{"formula": "orthorhombic B4AlSb2As3", "sg": "No. 44", "xc": "DFT (PBE)", "volume [Å³ per atom]": 17.5}